VCo2NiSi5 [Imm2, orthorhombic] by LDA => calculated bandgap 0.00 eV